Simulation summary

| formula | system | functional | remark | desorption energy of the volatile etch product [eV] |
|---|---|---|---|---|
| amorphous Al2O3 film surface carrying 7.2 fluorine atoms per nm² | reaction Al* + 3 F* → Al vacancy + AlF3(g) at a top Al atom (originally bonded to 2 O and 2 F), 1.11 nm² surface cell | rev-vdW-DF2//r²SCAN+rVV10 | not checked against measurements; one patch of a glass that a learned potential made; the surface is metastable, as it has a lower form | 2.76 |